We ran r2SCAN meta-GGA on a randomly substituted solid solution of Ga₀.₃₅Sc₀.₆₅TaO₄ (P2/c, no. 13) and found that its V/N is 11.3 Å³ per atom.